HISS gives a Si vacancy near the 4H-SiC/nitrided SiO₂ interface, polar faces (5.8 Å into the 4H-SiC from interface 1, the Si face, (0001), of 4H-SiC against nitrided SiO2, at a site bonded to 4 C) (remark: one site in one model; the defect moves or rebonds away from this site; the same calculation in HSE06 missed its lab check) a (0/-1) charge transition level above the VBM of 4H-SiC of 2.25 eV.